Sn$_{3}$Bi$_{6}$SbAs$_{2}$ (space group C2/m) by GGA-PBEsol -> energy of formation 0.06 eV/atom
SrAl$_{2}$P$_{2}$ (space group P6$_{3}$/mmc) by DFT-LDA -> volume 21.9 Å³/atom
CaMgPH (space group P63mc) by MS-B86bl -> volume 19.3 Å³/atom
CrRu$_{2}$MgZn (space group Pmmn), +0.75% biaxial strain in the (100) plane by GGA-PBEsol -> volume 13.9 Å³/atom
monoclinic Nb$_{12}$O$_{29}$, -0.8% biaxial strain in the (100) plane by r²SCAN -> longest distance from O to its first shell of neighbours 2.364 Å, strain normal to the (100) plane 0.778 %
LaNa$_{2}$BiS$_{4}$ (space group P$\bar{1}$), -2% uniaxial strain along [001] by GGA-PBEsol -> hole mass (harmonic mean over directions) 0.965 m_e, energy relative to the unstrained cell 2.024 meV/atom, uniaxial stress, positive in tension -1.294 GPa
Mg$_{8}$Pt$_{4}$Pd$_{2}$ZnAu (space group P2/m) by r²SCAN -> volume 15.9 Å³/atom
Y$_{5}$Cu$_{4}$Ga (space group P4/mmm), -1.2% uniaxial strain along [001] by r²SCAN -> density of states within about 0.2 eV of the Fermi level 0.563 states/eV per atom, uniaxial stress, positive in tension -1.308 GPa
Co$_{2}$Ru$_{4}$Ni$_{6}$Cu$_{3}$ (space group C2/m) by GGA-PBEsol -> lattice constant a 4.420 Å, lattice constant b 7.667 Å, lattice constant c 10.14 Å, density 10.29 g/cm³, mean distance to the nearest neighbour 2.494 Å, β of the conventional cell 90.14 °
AgAuSn (space group F$\bar{4}$3m) by DFT-LDA -> lowest optical phonon at the zone centre (negative if imaginary) 124.3 cm⁻¹
Lu$_{3}$Ru$_{2}$Al (space group P4/mmm), -1.2% biaxial strain in the (001) plane by r²SCAN -> strain normal to the (001) plane 1.527 %
Bi2Sn3Sb6 (space group R3m), at 2 GPa by r²SCAN -> volume 29.7 Å³/atom
LaTlTe$_{2}$ (space group R$\bar{3}$m) by r²SCAN -> elastic Debye temperature 159.9 K
Fe$_{3}$PtPdNi$_{7}$ (space group Fmmm), Fmmm order with 100% unlike pairs by EAM (force field) -> bulk modulus 169 GPa
Ca$_{3}$Cu$_{2}$Be$_{2}$P$_{4}$ (space group P$\bar{3}$m1) by PET-OMAD-S (machine-learned potential) -> volume 17.0 Å³/atom
CuCo$_{3}$Al$_{2}$ (space group P4/mmm) by r²SCAN (remark: doubtful: it relaxed to a cell whose proportions differ from the given one's by over 8%; without LO-TO splitting) -> top optical phonon 394 cm-1
Mg$_{4}$SSe$_{2}$Te (space group C222), C222 order by BLYP (remark: doubtful: it includes the strain energy of another functional's geometry) -> energy relative to the P-4m2 order -3.692 meV/atom
Hf$_{3}$B$_{2}$N (space group P$\bar{3}$m1) by GGA-PBEsol -> density 12.33 g/cm³, mean distance to the nearest neighbour 2.325 Å, lattice constant a 3.291 Å, lattice constant c 8.199 Å, mean distance from the B site to its 6 nearest neighbours 2.363 Å
NaBe$_{2}$Zn$_{2}$P$_{3}$ (space group R3m), R3m order with 67% unlike pairs by r²SCAN -> onset of strong absorption (10 per μm) 2.295 eV, reflectance at 589 nm 33.00 %, refractive index at 589 nm 3.688, extinction coefficient at 589 nm 0.200, refractive index at 193 nm 1.424, extinction coefficient at 193 nm 2.744
C4H9PO4S (space group Pc) by HSE06+D3 -> density 1.472 g/cm³, mean distance to the nearest neighbour 1.245 Å, lattice constant a 7.139 Å, lattice constant b 5.170 Å, lattice constant c 13.22 Å, β of the conventional cell 121.6 °
CaSbAsO$_{6}$ (space group P312) by revTPSS -> mean electron mass 0.41 m_e
C12H16CdN2Se8 (space group C2/m) by PBEsol+D3 -> hole mass (harmonic mean over directions) 1.738 m_e
HfSn$_{4}$S$_{8}$Se$_{2}$ (space group C2/m), -1.5% biaxial strain in the (001) plane by rev-vdW-DF2 -> energy relative to the unstrained cell 2.897 meV/atom, mean in-plane stress, positive in tension -1.291 GPa
SrPdAs (space group P$\bar{6}$m2), on the lattice of BaPdAs by GGA-PBEsol -> bulk modulus 50 GPa